Computed values

monoclinic BiK$_{2}$S$_{4}$Y (P2/m, monoclinic), uniaxial ε_[100] = +2.25%, ε$_{⊥}$ = 0 by HSE06 (remark: without LO-TO splitting) -> ω$_{max}$(Γ) 263 1/cm
GaAl2N3 (P-3m1) by r2SCAN (remark: without LO-TO splitting) -> ω$_{max}$(Γ) 793 1/cm